- the reaction TiBr4* → TiBr3* + Br* on Si-terminated C54-TiSi2(111) precovered with 8.8 CH3 per nm², 1.36 nm² cell: RPBE//rev-vdW-DF2 (remark: the surface itself rearranges; the layer rearranges into a higher form than its reference, and a lower one may exist; may include a further rebuilding of the surface) saddle-point energy with respect to the gaseous reactant 2.49 eV
- amorphous In-Ga-Zn oxide (In:Ga:Zn = 5:1:6), H on metal at an O vacancy holding one H (charge -1; with two electrons trapped on metals): LAK on r2SCAN geometries (remark: such values missed their lab check, which had only other elements; a learned potential made the glass; most sites may ionize in a larger cell; some sites aren't minima in HSE06; some sites include a lasting rearrangement of the glass; most sites are probably less stable than at charge +1) mean ²H abs(C_Q), 10 sites bonded to 1 In and 1 Zn 0.062 MHz, site-averaged ²H quadrupolar coupling magnitude abs(C_Q) over 3 sites bonded to 2 Zn 0.075 MHz
- HfO4Si (No. 141), Sb at the Hf position, spin magnetic moments of 0 and 1 μB in charge states +1 and 0, respectively: HSE06 + one-dimensional multiphonon theory (remark: one charge is never the lowest (negative U); from an extrapolated curve; other routes probably dominate; such values missed their lab check badly, and real capture can be far faster) electron capture cross section by direct multiphonon emission at 300 K for the defect in charge state +1 1.4e-23 cm², electron capture cross section by direct multiphonon emission at 150 K for the defect in charge state +1 3.8e-24 cm², electron capture cross section by direct multiphonon emission at 450 K for the defect in charge state +1 1.3e-22 cm², Cn (300 K, direct multiphonon capture, defect charge q = +1 before capture) 6.6e-17 cm³/s, activation energy of the electron capture cross-section near 300 K, charge state +1 0.11 eV
- antipolar orthorhombic (Pbca) ZrO2 with Se on 1.56% of the anion sites, no external stress, supercell composition Zr32O63Se: HSE06 on r2SCAN+rVV10 geometries (remark: not checked against measurements) highest occupied state relative to that of the ferroelectric Pca2_1 phase (anion alignment) -0.03 eV, conduction-band offset relative to the polar Pca21 phase (anion-aligned) -0.14 eV
- CoCl2(10-14) with an extra CoCl2 formula unit, reaction Co* + 2 Cl* + N2H4(g) → CoCl2(N2H4)(g) at the added Co atom (originally bonded to 4 Cl), lateral cell area of 1.49 nm²: HSE06-D3(BJ)//r2SCAN+rVV10 (remark: not checked against measurements) total reaction energy per atom removed 0.15 eV
- Si0.5Ge0.5(100) with all dimers as OH–Si–Ge–H, alternating in orientation along the row, F atom (in C4F6; bonded to C; F-C 1.31 Å; one of 3 alike) of reacted hexafluorobutadiene (inserted into a surface Ge-Si bond), adsorbate coverage of 0.82 per nm²: HSE06 ΔSCF on r2SCAN+rVV10 geometries (remark: its lab check passed, but had no case like this; one random arrangement of the alloy; other products may be lower; less sure, as electrons probably drifted into a level that the hole pulls down) F 1s core ionization energy (relative to the vacuum level of the surface with no adsorbate, calibrated using one experimental peak) 693.05 eV
- Σ67 (337)[1-10] symmetric tilt grain boundary in rock-salt MgO: r²SCAN (remark: from thin grains and few k-points, so it can be tenths of an eV off; the two grains' band edges are offset, which narrows the gap) highest occupied level relative to the bulk valence band maximum 0.21 eV, lowest unoccupied level minus the bulk CBM -1.40 eV
- beta-Ga2O3 (C2/m), interstitial N, neutral, 1 unpaired electron, 1e20 defects/cm³, 300 K, relaxation-time approximation: HSE06 (partly with r2SCAN force constants) + T-matrix and Boltzmann transport (remark: the same calculation in r2SCAN missed its lab check; leaves out scattering by the defect's spin or reorientation) phonon frequency at 50% cumulative lattice thermal conductivity 2.1 THz, phonon MFP Λ at κ_cum/κL = 50% 77 nm
- thermal ALD of Ru on Ru(10-15) from Ru(dmpd)2, then O2, doses: 10 Pa for 2 s then 100 Pa for 10 s, with 5 s purges, dmpd: 2,4-dimethylpentadienyl: a mean-field microkinetic model on optB88-vdW//rev-vdW-DF2 (worse than guessing on published processes) (remark: this model missed its lab check; every site acts as a step edge in the model; the precursor already loosens a ligand as it lands; the model has no sink for the precursor's carbon, so any that stays limits growth; saturation is unsure, as dense layers rebuild the surface; no growth of Ru, with solid RuO2 favoured; that may be false, as this functional puts deposition too far uphill) net growth per cycle (GPC) of Ru at 100 °C 0.00 atoms/nm²
- amorphous InGaZnO4 with 6.9 OH per nm², band of the bend of NH bonded to C and Si (mixed with the antisymmetric deformation of CH3 bonded to C; the higher in wavenumber of 2 such; one mode per cell) at the reacting site before the step O-SiH2(NHtBu)* + H2O → O-SiH2(OH)* + tBuNH2 (earlier: SiH2(NHtBu)2 binds at O-H and loses NHtBu as tBuNH2), 1.2 nm² cell: GGA-PBEsol (remark: such values missed their lab check in r2SCAN+rVV10; one small patch, and a learned potential made the glass) ν̃_harm 1364 cm^-1
- amorphous In-Ga-Zn oxide (In:Ga:Zn = 1:4:1), Zn atom (bonded to 4 O; 3.83 Å from the defect) at an O vacancy (charge 0; the missing O was bonded to 3 Ga and 1 Zn; nearest metals Ga at 1.4 Å, Ga at 1.8 Å, Ga at 2.4 Å, Zn at 2.5 Å and Ga at 3.7 Å): r²SCAN (remark: not checked against measurements; a learned potential made the glass; with the core hole its sign may differ) initial-state ΔBE(Zn 1s) vs. the Zn mean in the defect-free film 0.20 eV, Zn 1s binding energy shift in the initial-state approximation, relative to the same atom without the defect -0.05 eV
- H_O (one H on an O site) in amorphous In-Si-Zn oxide with In:Si:Zn = 3:1:2, EF = EC, with ½O2 and ½H2 as reference states: HSE (remark: a learned potential made the glass; not checked against measurements) formation energy spread (1σ) over sites at charge +1 0.33 eV
- monoclinic ZrO2 (P21/c), Pd on Zr's site, charge +2, spin 1, about C1 symmetry, nucleus: O with 4 Zr at 2.16 to 2.33 Å, 3.99 Å from the atom with the most spin: r2SCAN on HSE06 geometries (remark: a lower, rearranged state exists) oxygen-17 quadrupole coupling constant (QCC) -0.83 MHz, site spin magnetisation (Voronoi-cell integration) 0.031 electrons
- a single Mg adatom at a B step (with a triangular microfacet) of Pd(111): transition-state theory on RPBE with PBEsol's prefactor (remark: the same calculation in r2SCAN+rVV10 missed its lab check on barriers; the slab's magnetism may be an artefact) k_terrace per path for hopping (T = 25 °C) 1.3e+11 s⁻¹
- Rh(acac)(CO)2 adsorbed on Rh(100), acac: acetylacetonate: detailed balance with unit sticking on rev-vdW-DF2 (remark: this method missed its lab check on binding energies) log10 k_des(200 °C) in s⁻¹ -23.7, log10 k_des(300 °C) in s⁻¹ -16.1, log10 k_des(400 °C) in s⁻¹ -10.8
- ZrO2:(Mg,Nb) in the polar Pca2₁ phase, on 6.25% and 12.5% of cation sites respectively, no applied stress, one SQS realization with cell contents Zr26Nb4Mg2O64: r2SCAN+rVV10 effective coordination number of Nb 6.3, mean bond length at Nb sites 2.037 angstrom, effective coordination number of Zr 6.6, mean bond length at Zr sites 2.139 angstrom, effective coordination number of Mg 6.2, mean bond length at Mg sites 2.151 angstrom